Computed values

Within PBEsol, tetragonal Y₂Co₂In [P4/mbm] (remark: doubtful) is found to have a maximum spin magnetic moment on a single atom of 0.457 Bohr magnetons. A sheet of VPt3S2Se6 [Pm] (1 layer) was studied in HSE12s, where its maximum spin magnetic moment on a single atom equals 1.393 Bohr magnetons. Within PBEsol, Na4CoO4 [P-1] (remark: not the ground state) is found to have a maximum spin magnetic moment on a single atom of 2.912 Bohr magnetons. rhombohedral FrOsF₆ [R3̄] was studied in HSE06, where its maximum spin magnetic moment on a single atom equals 1.742 Bohr magnetons. Within r2SCAN, the (0001) facet of trigonal Mn₂Ga₂Si [P3̄m1] (film 5.0 angstroms in thickness) is found to have a maximum spin magnetic moment on a single atom of 3.579 Bohr magnetons. Within r2SCAN, GdZnAsO [P4/nmm] is found to have a maximum spin magnetic moment on a single atom of 6.916 Bohr magnetons. Ge_P in a sheet of CaPS₃ (substitution level 1/6) was studied in r2SCAN (remark: doubtful: the cell's symmetry or starting geometry may have kept it from a lower structure), where its maximum spin magnetic moment on a single atom equals 0.111 Bohr magnetons. Within PBEsol, the (101̄0) facet of trigonal CoSb₂O₆ [P3̄1m] (film 9.0 angstroms in thickness) (remark: not the ground state) is found to have a maximum spin magnetic moment on a single atom of 2.603 Bohr magnetons. Within LDA, H2MnSeO5 [C2/c] (remark: not the ground state) is found to have a maximum spin magnetic moment on a single atom of 4.769 Bohr magnetons. The (110) facet of tetragonal YbVO₄ [I4₁/amd] (film 9.9 angstroms in thickness) was studied in r2SCAN (remark: 4f levels left out; 4f moments left out), where its maximum spin magnetic moment on a single atom equals 0.000 Bohr magnetons. Within r2SCAN+D3(BJ)-ATM, N_O (3-fold site) in orthorhombic Rb₂H₂SeO₂Cl₄ [Cmc2₁] (substitution level 1/8) (remark: doubtful: the cell's symmetry or starting geometry may have kept it from a lower structure) is found to have a maximum spin magnetic moment on a single atom of 0.172 Bohr magnetons. Mn_Mg in wolframite-type MgWO₄ [P2/c] (substitution level 1/4) was studied in HSE06 (remark: doubtful: differences from other cells or methods may come from unequal k-meshes, smearings or other settings), where its maximum spin magnetic moment on a single atom equals 4.357 Bohr magnetons. Neutral V_O (site 1 of 2) in tetragonal SrYCr₂O₈ [I4̄m2] (periodic cell with 36 atoms) was studied in PBEsol (remark: doubtful), where its maximum spin magnetic moment on a single atom equals 1.640 Bohr magnetons. F_O (site 2 of 3) in kagome-staircase Ni₃V₂O₈ (substitution level 1/16) was studied in r2SCAN+rVV10, where its maximum spin magnetic moment on a single atom equals 1.648 Bohr magnetons. Within PBEsol, the (100) facet of tetragonal RbMoPO₅Cl [P4/nmm] (film 9.7 angstroms in thickness) is found to have a maximum spin magnetic moment on a single atom of 0.371 Bohr magnetons. Within HSE06, the (11-20) surface of PbMn2O6 [P-31m] (7.4 Å film) (remark: not the ground state) is found to have a maximum spin magnetic moment on a single atom of 2.699 Bohr magnetons. tetragonal Cs₂MnF₂Cl₄ [I4/mmm] was studied in r2SCAN, where its maximum spin magnetic moment on a single atom equals 2.675 Bohr magnetons. The (110) facet of cubic RbKMnF₆ [F4̄3m] (film 8.8 angstroms in thickness) was studied in r2SCAN+rVV10, where its maximum spin magnetic moment on a single atom equals 2.561 Bohr magnetons. Within r2SCAN, Sb_Se in trigonal Th₂N₂Se [P3̄m1] (substitution level 1/6) (remark: doubtful) is found to have a maximum spin magnetic moment on a single atom of 0.470 Bohr magnetons. Within r2SCAN, orthorhombic Ca₃MnN₃ [Cmcm] is found to have a maximum spin magnetic moment on a single atom of 1.664 Bohr magnetons. The (100) surface of AgNi2GaF8 [Cmmm] (10.0 Å film) was studied in r2SCAN+rVV10, where its maximum spin magnetic moment on a single atom equals 1.766 Bohr magnetons. Within PBEsol+U, CaMn2NAs [Cmcm] is found to have a maximum spin magnetic moment on a single atom of 4.099 Bohr magnetons. Within PBEsol, orthorhombic Cr₂TiO₄ [Fddd] is found to have a maximum spin magnetic moment on a single atom of 2.858 Bohr magnetons. A neutral Mo-on-Cr antisite in CrMoF6 [R-3] (32-atom cell) was studied in HSE06, where its maximum spin magnetic moment on a single atom equals 2.437 Bohr magnetons.